r²SCAN+U run on tetragonal copper(II) hexafluorotitanate (CuTiF6) (I4/mmm, no. 139) finished: average net Bader charge per Cu atom = 1.55 e, average net Bader charge per Ti atom = 2.61 e, average net Bader charge per F atom = -0.69 e